Calculated properties

crystal	space group	case	method	remark	highest zone-center phonon [cm-1]	measured
rhombohedral graphite (C)	R-3m	-1% uniaxial strain along [11-20]	LDA	without LO-TO splitting	1621	unstrained C (diamond, Fd-3m): highest zone-centre phonon = 1332 cm⁻¹ (single crystal, T2g, Raman)